DFT results

r2SCAN meta-GGA gives the (001) face of tetragonal Ag2CaMg4 [No. 136] (4.5 Å film) (remark: doubtful) a work function Φ of 3.61 eV.